Computed values

Task: estimate the DFT-r2SCAN result for trigonal ScZrCS [P3̄m1].
Answer: interband contribution to ε2 at 3 eV 8.8 and interband contribution to ε2 at 5 eV 7.6

Task: estimate the DFT-r2SCAN result for tetragonal Mg₅PdAl [P4/mmm].
Answer: shear modulus G 33.0 GPa, Young's modulus 82.6 GPa, Poisson's ratio 0.25, volumetric mass density 2.97 g/cc, bulk modulus −V(∂P/∂V) 55.4 GPa and A^U 0.81

Q: What does DFT-r2SCAN give for Al10Si2O19 [Pm]?
A: The volume is 11 Å3/atom.

Task: estimate the DFT-HSE06 result for orthorhombic Ra₂NpN₃ [Cmme].
Answer: calculated band-gap energy 1.0 eV

Task: estimate the r2SCAN+U result for orthorhombic Rb₂CrF₅ [Pnma].
Answer: shear modulus G 22.5 GPa, Young's modulus 56.5 GPa, Poisson's ratio 0.26, volumetric mass density 4.09 g/cc, bulk modulus −V(∂P/∂V) 38.0 GPa and A^U 0.10

Q: What does DFT-r2SCAN give for tetragonal MgIn₂F₄ [I4/mmm]?
A: The hole effective mass in the ab plane is 0.73 m_e and the mh* (∥ c) is 18 m_e.

Task: estimate the r2SCAN+U+rVV10 result for TlVCl4 [I41/amd].
Answer: calculated band-gap energy 2.1 eV

Task: estimate the DFT-r2SCAN result for Ba3Ru2Sn7 [Cmmm].
Answer: plasma frequency ωp 2.38 eV, Fermi-surface rms average of vF 3.26 ×10⁵ m/s, ρλ 31.5 ×10⁻¹⁶ Ω m², ωp,min 1.81 eV, plasma frequency along the direction where it is highest 2.88 eV and resistivity × MFP along the best axis 22.8 ×10⁻¹⁶ Ω m²

Task: estimate the DFT-r2SCAN result for orthorhombic Ac₂PtO₄ [Cmce].
Answer: minimum Pt–O interatomic distance 2.09 Å and minimum Ac–O interatomic distance 2.44 Å

Task: estimate the DFT-r2SCAN result for pyrochlore Bi₂Zr₂O₇.
Answer: Bi 6s PDOS per atom integrated over occupied states 1.9, bismuth 6s band centre (filled states only, valence band top at zero) -8.10 eV, Bi 6p PDOS per atom integrated over occupied states 1.2, bismuth 6p band centre (filled states only, valence band top at zero) -3.52 eV, Zr 4d PDOS per atom integrated over occupied states 1.7 and zirconium 4d band centre (filled states only, valence band top at zero) -2.92 eV

Task: estimate the DFT-r2SCAN result for Cu3Se2 [R32].
Answer: magnetic moment at the Cu site 0.10 μB and magnetic moment at the Se site 0.09 μB

Task: estimate the DFT-HSE06 result for orthorhombic C₄H₆N₂O [Fdd2].
Answer: calculated band-gap energy 5.1 eV

Q: What does DFT-r2SCAN give for tetragonal CaZn₂Ga₂ [I4/mmm]?
A: The CIE L* is 76, the CIELAB a* (+ red, − green) is -5, the CIELAB b* is -4 and the CIE 1976 a,b chroma is 7.

Q: What does DFT-r2SCAN give for monoclinic Sc₆Si₂BiSe₃ [C2/m]?
A: The σ_abs/V for a small spherical nanoparticle in water at λ = 400–700 nm is 16 μm²/μm³ and the σ_abs/V for a small spherical nanoparticle in water at λ = 700–1350 nm is 5.2 μm²/μm³.

Q: What does DFT-r2SCAN give for tetragonal LaCoAsN [P4/nmm]?
A: The volume is 16 Å3/atom.

Task: estimate the r2SCAN+rVV10 result for orthorhombic InAl₄Te₇ [Pmn2₁].
Answer: E_f -0.4 eV atom⁻¹

Q: What does r2SCAN shifted to the HSE06 gap give for Ce3MnAlS7 [P63]?
A: The refractive index extrapolated to infinite wavelength is 2.35, the electronic part of the relative permittivity (εel) is 5.50, the real refractive index (589 nm) is 2.44, the Δn (long-wavelength limit) is 0.015, the birefringence Δn at 589 nm is 0.017 and the Abbe coefficient is 19.

Q: What does r2SCAN+rVV10 shifted to the HSE06 gap give for tetragonal Cu₂MgI₄ [P4̄2m]?
A: The refractive index extrapolated to infinite wavelength is 2.10, the electronic part of the relative permittivity (εel) is 4.42, the real refractive index (589 nm) is 2.18, the Δn (long-wavelength limit) is 0.024, the birefringence Δn at 589 nm is 0.029 and the Abbe coefficient is 19.

Q: What does r2SCAN shifted to the HSE06 gap give for monoclinic U₂NpN₆ [C2/m]?
A: The calculated energy difference ΔE (absorption onset minus band gap) is 0.64 eV, the direct optical absorption onset E_onset at 10 μm⁻¹ is 1.83 eV, the direct absorption coefficient at 589 nm is 14 per μm and the ideal solar cell efficiency η (thickness L = 0.5 μm, direct absorption) is 18.0 %.

Q: What does DFT-r2SCAN give for C36 HfFe₂?
A: The Hf-site μ_spin magnitude (incl. SOC) is 0.57 μB, the Fe-site μ_spin magnitude (incl. SOC) is 2.49 μB and the net spin moment with SOC is 3.73 μB per formula unit.

Task: estimate the DFT-r2SCAN result for monoclinic La₁₆Co₅Ir₃ [Cm].
Answer: DOS at EF with SOC 0.96 per eV per atom and cohesive energy Ec including the spin-orbit interaction 4.53 eV atom⁻¹

Task: estimate the DFT-r2SCAN result for monoclinic Pd₂CuAu₂ [C2/m].
Answer: absolute value of the nuclear quadrupole coupling constant of copper 6.16 MHz and highest ν_NQR(Cu) 3.08 MHz

Task: estimate the DFT-r2SCAN result for tetragonal Pd₄AuHgAs [P4/mmm].
Answer: product of resistivity and electron mean free path along the least favourable axis 25.0 ×10⁻¹⁶ Ω m²

Task: estimate the r2SCAN shifted to the HSE06 gap result for tetragonal KPdCl₂F [P4/mmm].
Answer: refractive index extrapolated to infinite wavelength 2.58, electronic part of the relative permittivity (εel) 6.66, real refractive index (589 nm) 3.47, Δn (long-wavelength limit) 0.636, birefringence Δn at 589 nm 1.286 and direct optical absorption onset E_onset at 1 μm⁻¹ 2.41 eV

Q: What does DFT-r2SCAN give for monoclinic RaPd₂S₄ [P2₁/m]?
A: The Bader partial charge averaged over Ra sites is 1.56 e, the Bader partial charge averaged over Pd sites is 0.33 e and the Bader partial charge averaged over S sites is -0.55 e.

Task: estimate the DFT-r2SCAN result for tetragonal InVO₄ [I4₁/amd].
Answer: hole effective mass in the ab plane 3.5 m_e and mh* (∥ c) 5.0 m_e

Q: What does DFT-r2SCAN give for tetragonal EuFe₂As₂ [I4/mmm]?
A: The ⟨V_Bader⟩(Eu) is 20.3 Å^3, the ⟨V_Bader⟩(Fe) is 12.9 Å^3 and the ⟨V_Bader⟩(As) is 24.6 Å^3.

Task: estimate the r2SCAN+U result for Tl2CaFe3F12 [C2/m].
Answer: minimum Fe–F interatomic distance 1.91 Å, minimum Ca–F interatomic distance 2.26 Å and minimum Tl–F interatomic distance 2.69 Å

Task: estimate the DFT-r2SCAN result for Sr2MgGeN [P4/mmm].
Answer: absolute value of the nuclear quadrupole coupling constant of magnesium 33.0 MHz, highest ν_NQR(Mg) 9.91 MHz, electric field gradient Vzz at Ge 15.7 ×10²¹ V/m², Ge quadrupolar asymmetry parameter ηQ 0.00, absolute value of the nuclear quadrupole coupling constant of germanium 74.4 MHz and highest ν_NQR(Ge) 12.4 MHz

Task: estimate the DFT-r2SCAN result for tetragonal RaPb₂BrF₅ [P4/nmm].
Answer: Pb 6s PDOS per atom integrated over occupied states 1.9, lead 6s band centre (filled states only, valence band top at zero) -5.13 eV, Pb 6p PDOS per atom integrated over occupied states 0.8, lead 6p band centre (filled states only, valence band top at zero) -3.10 eV, Br 4p PDOS per atom integrated over occupied states 5.5 and bromine 4p band centre (filled states only, valence band top at zero) -0.63 eV

Task: estimate the DFT-r2SCAN result for trigonal Ba₃MgRe₂O₉ [P3̄m1].
Answer: net spin moment 0.0 Bohr magnetons per atom

Q: What does r2SCAN+U give for monoclinic NiSn₂F₆ [C2/c]?
A: The highest spin moment in any atom-centred sphere is 1.75 μB.